FeSbO4 (iron(III) antimonate) (space group I41md)
functional: r²SCAN+rVV10
computed direct band gap: 1.539 eV

Ag2Bi2O2SSe (space group P4mm)
functional: r²SCAN+D3(BJ)
computed direct band gap: 1.091 eV

ramsdellite titania (space group Pnma), +1.2% uniaxial strain along [001]
functional: HSE06
computed direct band gap: 4.276 eV
E(ε) − E(0): 0.407 meV atom⁻¹
uniaxial tensile stress (negative in compression): 0.954 GPa
lab value: unstrained TiO2 (anatase, I41/amd): smallest direct gap 3.5 eV

Pb3CdS2Se2 (space group R3m)
functional: HSE12s
computed direct band gap: 0.983 eV